formula & space group & system & theory & remark & result \\
\hline
non-crystalline In–Ga–Zn oxide with [In]:[Ga]:[Zn] = 4:1:1 & - & O atom (bonded to 2 In, 1 Ga and 1 Zn at 2.00 to 2.30 Å), undefected host, quenched structure no. 3 & HSE06 on r2SCAN geometries & such values missed their lab check; a learned potential made the glass & ¹⁷O QCC (C_Q) 1.79 MHz \\
cubic Rh & Fm-3m, cubic & [011]-oriented step edge on the (100) face, vicinal model: unreconstructed (3 -1 1), single-height steps, terrace width = 4.0 Å & RPBE on rescaled PBEsol geometries & such dipoles came out smaller than the few measured ones & electric dipole moment of one repeat length of step (positive for work function change ΔΦ < 0) 0.089 D \\
a-SiCN:H with 39 at.% H (modeled as Si36N22C28H54) & - & reaction Si-N + CH3OH → Si-OCH3 + H-N of one molecule with one Si-N bond, at one 1.76 Å bond picked as typical, with the attacked Si bonded to 4 N, and the leaving N to 1 H and 2 Si at angles of 112° and 113° to the bond, before the molecule comes & r2SCAN+rVV10 & the glass is a bond-switching model & QTAIM charge of the attacked Si center 3.08 e; Bader charge on the leaving N atom -2.01 e \\
dissociation of SiHCl2* into SiCl2* and H* on the Si-terminated TiSi(210) surface (lattice parameters b < c < a) & - & - & r2SCAN+rVV10//rev-vdW-DF2 & not checked against measurements & energy of reaction with all species adsorbed separately 0.20 eV \\
glassy In2O3 & - & O atom (bonded to 4 In; 3.13 Å from the defect) (the lower in coupling of 2 such) at an O vacancy holding two H (charge 0; as two H on metals; the missing O was bonded to 4 In; nearest metals In at 1.8 Å, In at 2.4 Å, In at 2.5 Å, In at 3.1 Å and In at 3.7 Å) & LAK on r2SCAN geometries & such values missed their lab check; a learned potential made the glass & ¹⁷O QCC (C_Q) -2.09 MHz \\
amorphous In-Ga-Zn oxide (In:Ga:Zn = 3:1:2) & - & In atom (bonded to 6 O; 3.86 Å from the defect) at an O vacancy holding one H (charge +1; as H on metal; the missing O was bonded to 3 In and 1 Zn; nearest metals Zn at 1.8 Å, In at 2.1 Å, In at 2.5 Å, In at 2.6 Å and Zn at 3.6 Å) & HSE06 on r2SCAN geometries & such values missed their lab check, which had only other elements; a learned potential made the glass & ¹¹⁵In nuclear quadrupole coupling constant (C_Q) -286 MHz \\
hydroxylated monoclinic ZrO2(-111), with 4.5 bridging OH per nm² & - & reaction Zr(NMe2)4 → Zr(NMe2)3* + NMe2* (with further changes of bonds; Zr(NMe2)4 = tetrakis(dimethylamido)zirconium), 1.33 nm² cell & HSE06-D3(BJ)//r2SCAN+rVV10 & r2SCAN+rVV10 missed its lab check on barriers; a lower path may exist & ΔE‡ relative to the separated reactants -1.95 eV \\
the reaction CC(O)CO* → CCO* + CO* on Mo(111) & - & - & optB88-vdW//rev-vdW-DF2 & the same calculation in rev-vdW-DF2 missed its lab check & energy barrier for the surface reaction from the adsorbed initial state 0.63 eV \\
P21/c ZrO2 co-doped with 6.25% Y and 6.25% Ga on the cation sublattice, charge-compensated by vacancies on 3.12% of O sites & - & zero stress, one Zr28Y2Ga2O62 special quasirandom structure (SQS) & r2SCAN+rVV10 & not checked against measurements & energy relative to the polar o-phase (Pca2_1) -18.3 meV per formula unit \\
amorphous In-Ga oxide (In:Ga = 1:1) & - & Ga atom (bonded to 4 O at 1.83 to 1.87 Å) (the higher in coupling of 2 such), defect-free, quenched sample 3 & LAK on r2SCAN geometries & such values missed their lab check; a learned potential made the glass & ⁷¹Ga quadrupolar coupling constant C_Q 9.8 MHz \\
clean strained Si(001)-(2×1), ε∥ = +1.5% & - & reaction SiHCl3(g) → SiHCl2* + Cl* (dissociative adsorption; the two halves go to the two atoms of one dimer) at whichever two nearby dimer atoms give the lowest path (bare Si and bare Si), 2.44 nm² slab cell & rev-vdW-DF2//r2SCAN+rVV10 & r2SCAN+rVV10 missed its lab check on barriers; a barrierless path may exist & activation energy from the adsorbed state 0.14 eV; ΔETS with reactants at infinite separation as reference -0.25 eV; barrier for the reverse reaction 2.07 eV; overall reaction barrier, maximum energy rise from any state to a subsequent state 0.14 eV \\
Al_2 on clean α-Al2O3(0001) & - & lowest in energy among the heaped or upright isomers & r2SCAN+rVV10 & - & r_min(Al-Al) within the cluster 2.60 Å; shortest distance to a surface O atom 1.86 Å; net atomic charge summed over the cluster, Bader method 1.22 e; cluster net spin magnetic moment from Hirshfeld analysis 0.0 Bohr magnetons; adhesion energy from a single-point free-cluster reference at the supported geometry (positive if bound) 3.89 eV \\